DFT results

Q: What does r²SCAN ΔSCF on r²SCAN+rVV10 geometries give for an N atom (bonded to H, N and C, and to Cu of the surface) of intact adsorbed tBuNHNH2 on bare Cu(111) (coverage 1.14 per nm²) (remark: its lab check passed, but had no case like this)?
A: The N 1s core-level binding energy (CLBE, Fermi-level reference, aligned to one measured peak) is 400.55 eV.

Task: estimate the PBEsol ΔSCF on r²SCAN+rVV10 geometries result for an N atom (in C4H12N2Ti; bonded to 2 C and Ti) of the adsorbed product of the step Ti(NMe2)3* → Ti(NMe2)2* + NMe2* (earlier: Ti(NMe2)4 dissociates at its bond to NMe2) on uncovered (110) face of molybdenum (surface coverage 0.89 nm⁻²) (remark: its lab check passed, but had no case like this; the product may have lower forms; the hole is probably overscreened in this small cell).
Answer: N 1s core-level binding energy (CLBE, Fermi-level reference, aligned to one measured peak) 398.04 eV

Task: estimate the PBEsol ΔSCF on r²SCAN+rVV10 geometries result for an N atom (in C3H8N; bonded to 2 C, and to Al of the surface) of reacted Hf(NEtMe)4 (split into C9H24HfN3 (on Al and N) and C3H8N (on Al)) on clean AlN(101̄0) slab (surface coverage 0.59 nm⁻²) (remark: its lab check passed, but had no case like this; other products may be lower).
Answer: E_B(N 1s) (adsorbate-free surface E_vac = 0, calibrated to one experimental line) 402.91 eV and E_B(N 1s) − E_B(substrate N 1s) 1.56 eV

Q: What does PBEsol ΔSCF on r²SCAN+rVV10 geometries give for an N atom (in a molecule with no bond to the surface; bonded to 2 C and Ta; N-C 1.45 Å, N-Ta 2.04 Å; one of 4 alike) of intact adsorbed Ta(NMe2)5 on β-Si₃N₄(0001) termination carrying 6.0 NH₂ + 6.0 NH per nm² (surface coverage 0.67 nm⁻²) (remark: its lab check passed, but had no case like this)?
A: The E_B(N 1s) (adsorbate-free surface E_vac = 0, calibrated to one experimental line) is 402.10 eV and the E_B(N 1s) − E_B(substrate N 1s) is 1.55 eV.

Task: estimate the HSE06 ΔSCF on r²SCAN+rVV10 geometries result for an N atom (in C6H18N3O3Ti; bonded to 2 C and Ti; one of 3 alike) of the adsorbed product of the step O-Ti(NMe2)3* + O3 → O-Ti(NMe2)2(NMeCH2-OOOH)* (earlier: Ti(NMe2)4 binds at O-H and loses NMe2 as HNMe2) on hydroxylated anatase TiO2(001), with 4.7 terminal OH per nm² (coverage 0.78 per nm²) (remark: its lab check passed, but had no case like this; the real surface's full reconstruction is left out; the product may have lower forms).
Answer: E_B(N 1s) (adsorbate-free surface E_vac = 0, calibrated to one experimental line) 403.35 eV

Task: estimate the r²SCAN ΔSCF on r²SCAN+rVV10 geometries result for an N atom (bonded to 3 Si, and to Hf of the surface) of intact adsorbed trisilylamine on amorphous HfO2 with 6.7 F per nm² (coverage 0.84 per nm²) (remark: its lab check passed, but had no case like this; one small patch, and a learned potential made the glass; the surface is metastable, as it has a lower form).
Answer: E_B(N 1s) (adsorbate-free surface E_vac = 0, calibrated to one experimental line) 404.51 eV

Task: estimate the r²SCAN ΔSCF on r²SCAN+rVV10 geometries result for an N atom (in a molecule with no bond to the surface; bonded to 2 C and Si; one of 2 alike) of intact adsorbed SiMe2(NMe2)2 on H/Ru(0001) (1 ML, fcc hollow) (surface coverage 0.99 nm⁻²) (remark: its lab check passed, but had no case like this; at best metastable, as a reacted form is lower; the hole is probably overscreened in this small cell).
Answer: N 1s core-level binding energy (CLBE, Fermi-level reference, aligned to one measured peak) 398.12 eV

Q: What does r²SCAN ΔSCF on r²SCAN+rVV10 geometries give for an N atom (bonded to H, N and C; donating an H bond to O) of intact adsorbed benzotriazole on hydroxylated monoclinic ZrO2(-111), with 4.5 bridging OH per nm² (coverage 0.75 per nm²) (remark: its lab check passed, but had no case like this; at best metastable, as a reacted form is lower; a bond of the surface opens)?
A: The E_B(N 1s) (adsorbate-free surface E_vac = 0, calibrated to one experimental line) is 405.40 eV.

Task: estimate the r²SCAN ΔSCF on r²SCAN+rVV10 geometries result for an N atom (in C6H18N3Sn; bonded to 2 C and Sn; one of 3 alike) of the adsorbed product of the step O-H* + Sn(NMe2)4 → O-Sn(NMe2)3* + HNMe2 on Si(100)-(2×1) with one OH and one H coadsorbed on each dimer in a non-alternating arrangement along the row (surface coverage 0.85 nm⁻²) (remark: its lab check passed, but had no case like this; the surface is metastable, as it has a lower form; the product may have lower forms).
Answer: E_B(N 1s) (adsorbate-free surface E_vac = 0, calibrated to one experimental line) 403.24 eV

Task: estimate the HSE06 ΔSCF on r²SCAN+rVV10 geometries result for an N atom (bonded to 2 C and Si, and to Ga of the surface) of intact adsorbed SiH(NMe2)3 on bare GaAs(110) (coverage 0.74 per nm²) (remark: its lab check passed, but had no case like this).
Answer: E_B(N 1s) (adsorbate-free surface E_vac = 0, calibrated to one experimental line) 404.42 eV

Task: estimate the RPBE ΔSCF on r²SCAN+rVV10 geometries result for an N atom (in C2H6N; bonded to 2 C, and to 2 Ir of the surface) of the adsorbed product of the step Ti(NMe2)4 → Ti(NMe2)3* + NMe2* on uncovered (111) face of iridium (surface coverage 0.98 nm⁻²) (remark: its lab check passed, but had no case like this; the product may have lower forms).
Answer: N 1s core-level binding energy (CLBE, Fermi-level reference, aligned to one measured peak) 398.72 eV

Task: estimate the r²SCAN ΔSCF on r²SCAN+rVV10 geometries result for an N atom (in a molecule with no bond to the surface; bonded to H, C and N; donating an H bond to O) of intact adsorbed 1,2,4-triazole on hydroxylated α-Al2O3(0001), with 15.3 bridging OH per nm² (coverage 0.73 per nm²).
Answer: E_B(N 1s) (adsorbate-free surface E_vac = 0, calibrated to one experimental line) 405.46 eV

Q: What does r²SCAN ΔSCF on r²SCAN+rVV10 geometries give for an N atom (in C2H6N; bonded to 2 C, and to 2 Pt of the surface) of the adsorbed product of the step Ti(NMe2)4 → Ti(NMe2)3* + NMe2* on uncovered (111) face of platinum (surface coverage 0.94 nm⁻²) (remark: its lab check passed, but had no case like this; the program warned about the relaxation's electronic state; the product may have lower forms)?
A: The N 1s core-level binding energy (CLBE, Fermi-level reference, aligned to one measured peak) is 398.47 eV.

Q: What does r²SCAN ΔSCF on r²SCAN+rVV10 geometries give for a surface N atom (bonded to 3 Ga, and to Si of the adsorbate; level with the adsorbate-free surface's top heavy atom; one of 2 alike) beside reacted Si2H6 (split into H4Si2 (on N) and 2 × H (on Ga)) on clean GaN(101̄0) slab (surface coverage 1.01 nm⁻²) (remark: its lab check passed, but had no case like this; other products may be lower)?
A: The E_B(N 1s) (adsorbate-free surface E_vac = 0, calibrated to one experimental line) is 402.44 eV, the E_B(N 1s) − E_B(substrate N 1s) is 0.65 eV, the initial-state contribution to the N 1s core-level shift relative to the substrate peak is 0.32 eV and the final-state contribution to the N 1s core-level shift relative to the substrate peak is 0.33 eV.

Task: estimate the PBEsol ΔSCF on r²SCAN+rVV10 geometries result for an N atom (in C8H20N2OTa; bonded to C and Ta) of the adsorbed product of the step O-Ta(NtBu)(NEt2)2* + H2O → O-Ta(NtBu)(NEt2)(OH)* + HNEt2 (earlier: Ta(NtBu)(NEt2)3 binds at O-H and loses NEt2 as HNEt2) on amorphous InGaZnO₄ bearing 6.9 OH groups per square nanometer (surface coverage 0.86 nm⁻²) (remark: its lab check passed, but had no case like this; one small patch, and a learned potential made the glass; the surface is metastable, as it has a lower form; the product may have lower forms).
Answer: E_B(N 1s) (adsorbate-free surface E_vac = 0, calibrated to one experimental line) 401.02 eV

Task: estimate the r²SCAN ΔSCF on r²SCAN+rVV10 geometries result for an N atom (bonded to N and O, and to 2 W of the surface) of intact adsorbed N2O on uncovered (110) face of tungsten (surface coverage 0.88 nm⁻²) (remark: its lab check passed, but had no case like this; at best metastable, as a reacted form is lower).
Answer: N 1s core-level binding energy (CLBE, Fermi-level reference, aligned to one measured peak) 399.86 eV

Q: What does PBEsol ΔSCF on r²SCAN+rVV10 geometries give for an N atom (in C4H12InN2; bonded to 2 C and In) of the adsorbed product of the step O-H* + In(NMe2)3 → O-In(NMe2)2* + HNMe2 on hydroxylated wurtzite ZnO(0001), with 5.6 bridging OH per nm² (coverage 0.92 per nm²) (remark: its lab check passed, but had no case like this; the slab has an unscreened polarization field; the slab's own field lowers the top's lines by roughly 0.2 eV against the substrate's; the product may have lower forms)?
A: The E_B(N 1s) (adsorbate-free surface E_vac = 0, calibrated to one experimental line) is 400.77 eV.

Task: estimate the PBEsol ΔSCF on r²SCAN+rVV10 geometries result for an N atom (bonded to 3 C; one of 2 alike) of intact adsorbed 1,3-dimethylimidazol-2-ylidene on uncovered (0001) face of cobalt (surface coverage 1.19 nm⁻²) (remark: its lab check passed, but had no case like this; the hole is probably overscreened in this small cell).
Answer: N 1s core-level binding energy (CLBE, Fermi-level reference, aligned to one measured peak) 400.68 eV

Task: estimate the RPBE ΔSCF on r²SCAN+rVV10 geometries result for an N atom (in C2H6N; bonded to 2 C, and to 2 Pd of the surface) of the adsorbed product of the step Ti(NMe2)4 → Ti(NMe2)3* + NMe2* on uncovered (111) face of palladium (surface coverage 0.95 nm⁻²) (remark: its lab check passed, but had no case like this; the product may have lower forms).
Answer: N 1s core-level binding energy (CLBE, Fermi-level reference, aligned to one measured peak) 397.92 eV

Q: What does PBEsol ΔSCF on r²SCAN geometries give for an N atom (bonded to 5 Ti at 2.04 to 2.10 Å; 2.3 Å from the defect's centre; 2.2 Å into the electrode from the electrode's outer plane) at a Ti vacancy (in the electrode's outer plane) in a stack of monoclinic HfO₂(010) sandwiched between TiN(001) electrodes with an excess of 3.7 O atoms/nm² (remark: atoms' shifts narrowly missed their lab check; one small model of the interface; includes a wider rearrangement of the stack; atoms move off their sites)?
A: The N 1s XPS peak position in binding energy (E_F = 0, calibrated to one measured peak) is 396.83 eV, the N 1s binding energy shift with respect to the average peak position within the electrode without the defect is -0.55 eV, the N 1s initial-state shift with respect to the average binding energy in the electrode interior of the defect-free stack is -0.52 eV and the final-state contribution to the N 1s core-level shift relative to the mean line inside the electrode without the defect is -0.03 eV.

Task: estimate the RPBE ΔSCF on r²SCAN+rVV10 geometries result for a surface N atom (bonded to 5 Ti, and to Ti of the adsorbate; 0.1 Å above the adsorbate-free surface's top heavy atom) beside intact adsorbed TiBr4 on clean TiN(100) slab (surface coverage 0.86 nm⁻²) (remark: its lab check passed, but had no case like this).
Answer: N 1s core-level binding energy (CLBE, Fermi-level reference, aligned to one measured peak) 397.58 eV and E_B(N 1s) − E_B(substrate N 1s) 0.37 eV

Task: estimate the PBEsol ΔSCF on r²SCAN+rVV10 geometries result for an N atom (bonded to 2 C and Hf; one of 2 alike) of intact adsorbed HfCp(NMe2)3 on bare Si0.5Ge0.5(100), with buckled dimers (p(2×2)) (coverage 0.82 per nm²) (remark: its lab check passed, but had no case like this; one random arrangement of the alloy; partly dissociated, with a bond stretched by over 18%; at best metastable, as a reacted form is lower).
Answer: E_B(N 1s) (adsorbate-free surface E_vac = 0, calibrated to one experimental line) 402.73 eV

Q: What does PBEsol ΔSCF on r²SCAN+rVV10 geometries give for an N atom (bonded to 5 Ta of the surface) of reacted NO (split into N (on Ta) and O (on Ta)) on uncovered (110) face of tantalum (surface coverage 0.81 nm⁻²) (remark: other products may be lower)?
A: The N 1s core-level binding energy (CLBE, Fermi-level reference, aligned to one measured peak) is 397.41 eV.

Task: estimate the r²SCAN ΔSCF on r²SCAN+rVV10 geometries result for an N atom (in C8H21N2Sn; bonded to 2 C and Sn; accepting an H bond from O; one of 2 alike) of the adsorbed product of the step O-H* + Sn(tBu)(NMe2)3 → O-Sn(tBu)(NMe2)2* + HNMe2 on hydroxylated α-cristobalite SiO₂(101) (single silanols, 4.9 OH/nm²) (surface coverage 0.61 nm⁻²) (remark: its lab check passed, but had no case like this; the product may have lower forms).
Answer: E_B(N 1s) (adsorbate-free surface E_vac = 0, calibrated to one experimental line) 404.14 eV

Task: estimate the HSE06 ΔSCF on r²SCAN+rVV10 geometries result for an N atom (in C2H6N; bonded to 2 C, and to Sn of the surface) of reacted HfCp(NMe2)3 (split into C9H17HfN2 (on O) and C2H6N (on Sn)) on clean rutile SnO₂(110) surface (surface coverage 0.78 nm⁻²) (remark: its lab check passed, but had no case like this; other products may be lower).
Answer: E_B(N 1s) (adsorbate-free surface E_vac = 0, calibrated to one experimental line) 403.65 eV

Q: What does r²SCAN ΔSCF on r²SCAN+rVV10 geometries give for an N atom (in H3N2; bonded to 2 H and N, and to Al of the surface) of the adsorbed product of the step N2H4 → NHNH2* + H* (N2H4 dissociates at a bond to H) on bare Al(111) (coverage 0.91 per nm²) (remark: its lab check passed, but had no case like this; the product may have lower forms)?
A: The N 1s core-level binding energy (CLBE, Fermi-level reference, aligned to one measured peak) is 401.07 eV.

Q: What does PBEsol ΔSCF on r²SCAN+rVV10 geometries give for an N atom (bonded to 2 C and Hf) of intact adsorbed HfCp(NMe2)3 on adsorbate-free In₂O₃(111) in the bixbyite structure (surface coverage 0.56 nm⁻²) (remark: its lab check passed, but had no case like this; at best metastable, as a reacted form is lower)?
A: The E_B(N 1s) (adsorbate-free surface E_vac = 0, calibrated to one experimental line) is 403.00 eV.

Q: What does PBEsol ΔSCF on r²SCAN+rVV10 geometries give for an N atom (in NH2; bonded to 2 H, and to 2 Rh of the surface) of the adsorbed product of the step NH3 → NH2* + H* (NH3 dissociates at a bond to H) on uncovered (111) face of rhodium (surface coverage 1.01 nm⁻²) (remark: the product may have lower forms)?
A: The N 1s core-level binding energy (CLBE, Fermi-level reference, aligned to one measured peak) is 398.20 eV.

Q: What does r²SCAN ΔSCF on r²SCAN+rVV10 geometries give for an N atom (bonded to 2 C and Sn) of intact adsorbed Sn(NMe2)4 on clean MgO(100) slab (surface coverage 0.71 nm⁻²) (remark: its lab check passed, but had no case like this)?
A: The E_B(N 1s) (adsorbate-free surface E_vac = 0, calibrated to one experimental line) is 402.15 eV.

Task: estimate the RPBE ΔSCF on r²SCAN+rVV10 geometries result for an N atom (bonded to 2 C and Hf, and to Si of the surface; one of 2 alike) of intact adsorbed Hf(NMe2)4 on bare NiSi (010) substrate (Pnma axes, b < a, c) (surface coverage 0.44 nm⁻²) (remark: its lab check passed, but had no case like this; the thin slab distorts; the surface is metastable, as it has a lower form; partly dissociated, with a bond stretched by over 18%).
Answer: N 1s core-level binding energy (CLBE, Fermi-level reference, aligned to one measured peak) 399.05 eV

Task: estimate the HSE06 ΔSCF on r²SCAN+rVV10 geometries result for an N atom (in C8H24N4Ta; bonded to 2 C and Ta; accepting an H bond from O; one of 4 alike) of the adsorbed product of the step O-H* + Ta(NMe2)5 → O-Ta(NMe2)4* + HNMe2 on amorphous Ta₂O₅ bearing 4.7 OH groups per square nanometer (surface coverage 0.79 nm⁻²) (remark: its lab check passed, but had no case like this; one small patch, and a learned potential made the glass; the surface is metastable, as it has a lower form; the product may have lower forms).
Answer: E_B(N 1s) (adsorbate-free surface E_vac = 0, calibrated to one experimental line) 402.35 eV